GeSiO4 (I41md), +2% uniaxial strain along [110], other dimensions held; DFT (r2SCAN); mean distance to the nearest neighbour 1.786 Å; shortest distance from O to its first shell of neighbours 1.763 Å; longest distance from O to its first shell of neighbours 1.899 Å